{"compound": "Al4Co3Sc", "space_group": "Im-3m, no. 229", "method": "MS-B86bl", "D(E) averaged from about 0.4 eV below to about 0.4 eV above EF [states/eV per atom]": 0.688, "spin polarization near EF [%]": 13.38, "highest spin moment of any atom [Bohr magnetons]": 0.643}
{"compound": "HgCdSe2", "space_group": "P4/mmm, no. 123", "method": "DFT-r2SCAN", "D(E) averaged from about 0.4 eV below to about 0.4 eV above EF [states/eV per atom]": 0.270, "largest normal-mode wavenumber at the simulation cell's Brillouin-zone center [cm⁻¹]": 163.6}
{"compound": "NiCoAs", "space_group": "P-62m, no. 189", "method": "DFT-r2SCAN", "D(E) averaged from about 0.4 eV below to about 0.4 eV above EF [states/eV per atom]": 0.799}
{"compound": "SnCdSc", "space_group": "Cmcm, no. 63", "method": "DFT-PBEsol", "D(E) averaged from about 0.4 eV below to about 0.4 eV above EF [states/eV per atom]": 0.494, "largest normal-mode wavenumber at the simulation cell's Brillouin-zone center [cm⁻¹]": 203.7}
{"compound": "PbGe3", "space_group": "I-42d", "method": "DFT-r2SCAN", "D(E) averaged from about 0.4 eV below to about 0.4 eV above EF [states/eV per atom]": 0.075}
{"compound": "WZrC2", "space_group": "P-6", "system": "on the lattice of WTiC2", "method": "r²SCAN+SOC", "D(E) averaged from about 0.4 eV below to about 0.4 eV above EF [states/eV per atom]": 0.492}
{"compound": "AgAu5", "space_group": "P2/m, no. 10", "method": "DFT-PBEsol", "D(E) averaged from about 0.4 eV below to about 0.4 eV above EF [states/eV per atom]": 0.293}
{"compound": "Bi2O2Te", "space_group": "I4/mmm", "method": "DFT-PBEsol", "remark": "doubtful: it relaxed to a cell whose proportions differ from the given one's by over 8%", "D(E) averaged from about 0.4 eV below to about 0.4 eV above EF [states/eV per atom]": 0.083}
{"compound": "Nb6C2ON3", "space_group": "Cm, no. 8", "system": "+1.2% biaxial strain in the (001) plane", "method": "DFT-HSE06", "D(E) averaged from about 0.4 eV below to about 0.4 eV above EF [states/eV per atom]": 0.118, "strain-induced change in total energy [meV/atom]": 5.877, "average in-plane stress (σxx + σyy)/2 (tensile > 0) [GPa]": 6.783}
{"compound": "Ga2Cd3MgCa6", "space_group": "I4mm, no. 107", "method": "DFT-HSE06", "D(E) averaged from about 0.4 eV below to about 0.4 eV above EF [states/eV per atom]": 0.519}
{"compound": "VRu3Ta2N6", "space_group": "P-6m2, no. 187", "system": "on the lattice of Ta2Nb3VN6", "method": "DFT-PBEsol", "D(E) averaged from about 0.4 eV below to about 0.4 eV above EF [states/eV per atom]": 0.797}
{"compound": "NbTi3Hf2N6", "space_group": "P-3m1, no. 164", "method": "WC", "D(E) averaged from about 0.4 eV below to about 0.4 eV above EF [states/eV per atom]": 0.410}
{"compound": "Ni2PtCoN", "space_group": "P4/mmm, no. 123", "method": "AM05", "remark": "not the ground state", "D(E) averaged from about 0.4 eV below to about 0.4 eV above EF [states/eV per atom]": 1.421, "highest spin moment of any atom [Bohr magnetons]": 1.317}
{"compound": "Sn2Te2Se", "space_group": "C2/m, no. 12", "method": "DFT-r2SCAN", "D(E) averaged from about 0.4 eV below to about 0.4 eV above EF [states/eV per atom]": 0.431}
{"compound": "Zr2Hf2Sc", "space_group": "C2/m, no. 12", "method": "TM", "D(E) averaged from about 0.4 eV below to about 0.4 eV above EF [states/eV per atom]": 1.401, "alloy formation enthalpy from the I4/m parent compounds ScZr4 and ScHf4 [meV/atom]": 0.319}
{"compound": "ZnNiLa2B", "space_group": "P4/mmm, no. 123", "method": "DFT (LDA)", "D(E) averaged from about 0.4 eV below to about 0.4 eV above EF [states/eV per atom]": 0.812}